Calculated properties

HSE03 gives trigonal Cd1 Mg1 Se6 Zn4 (No. 156) (remark: doubtful: it includes the strain energy of another functional's geometry) an energy of mixing from CdZn5Se6 and CdMg5Se6 in the P3m1 structure of 4.117 meV/atom.